Simulation summary

With GGA-PBEsol, we obtain for BaCo₂Sn₂ (space group I4/mmm, #139) a B_0 of 63 GPa.
With r²SCAN+D3(BJ)-ATM, we obtain for HfSnS2Se2 (space group Cm) (-3% uniaxial strain along [001]) (remark: doubtful: the gap is so narrow that the bands may be crossed or inverted) a calculated minimum vertical band gap of 0.568 eV.
Calculations on BeHg3TeS3 (space group R3m) with SOGGA yield an enthalpy of formation of -0.27 eV atom⁻¹.
Calculations on SrCaCdAsSb (space group Cmc2₁, #36) (+2% uniaxial strain along [100]) with M11 yield a calculated E_gap of 5.25 eV.
Calculations on TiWS₂Se₂ (space group P3̄m1, #164) (at 6 GPa) with rev-vdW-DF2 (remark: without LO-TO splitting) yield a highest Γ-point phonon frequency of 382 cm⁻¹.
Calculations on Ti2HfNbC4 (space group P4mm) with HSE yield a DOS near E_F (about ±0.2 eV) of 0.172 states/eV per atom.
Calculations on MgAg2SiTe4 (space group I-42m) with GGA-PBEsol (remark: without LO-TO splitting) yield a highest Γ-point phonon frequency of 347 cm⁻¹.
Calculations on TlTaF₆ (space group R3̄m, #166) with G0W0+BSE yield an E_B of the lowest-lying direct exciton of 2.976 eV, an E_X (lowest bright state) of 7.367 eV and a refractive index at 589 nm including excitonic effects of 1.538.
Calculations on Cd₃Hg₃Se₂Te₄ (space group Cm, #8) (+2.4% uniaxial strain along [010]) with GGA-PBEsol yield an E_strain of 2.072 meV atom⁻¹ and a longitudinal stress in uniaxial tension (+) or compression (−) of 0.845 GPa.
Calculations on D022 VAl3 (space group I4/mmm) (+1.6% uniaxial strain along [100], other dimensions held) with HSE (remark: without LO-TO splitting) yield a highest Γ-point phonon frequency of 387 cm⁻¹.
With AFQMC, we obtain for RbLi2H3 (space group Immm) an atomization energy per atom of 2.239 eV atom⁻¹.
Calculations on rock-salt MgSe (+1.8% shear strain between [110] and [001]) with r²SCAN (remark: without LO-TO splitting) yield a highest Γ-point phonon frequency of 184 cm⁻¹.